Calculated properties

Within r2SCAN, a (001) slab of Ca8O31Ta16 in Pm, monoclinic (remark: may be polar) is found to have a surface energy of 1.32 J/m2.
Within r2SCAN, As4Ba4Sr in Cmce, orthorhombic is found to have a bulk modulus of 36 GPa.
Within HSE06+D3, Br2Pb in Pca21, orthorhombic is found to have an energy of formation of -0.97 eV/atom. When Br2Pb (Pnma) is measured, the formation enthalpy is -277.4 kJ/mol (298 K).
inverse spinel Ga2NiO4 in Imma, orthorhombic was studied in r²SCAN+U+rVV10, where its density equals 6.06 g/cm³ and its energy above competing phases equals 101 meV/atom.
CuNi8Pd in P4/m, tetragonal was studied in r²SCAN+rVV10, where its density equals 9.69 g/cm³, its energy above competing phases equals 65 meV/atom, its cohesive energy equals 4.73 eV/atom and its states at Fermi level equals 1.00 per eV per atom.
Within r2SCAN, N3Pb2S2Sc6 in R-3m, rhombohedral is found to have a volume of 16.6 Å³/atom.
CdGeIn2N4 in I-42m, tetragonal was studied in r2SCAN, where its share of the equilibrium shape on {001} equals 0.0 %.
Within HSE06, FeO4Sr in P21/c, monoclinic is found to have a calculated band gap of 3.12 eV.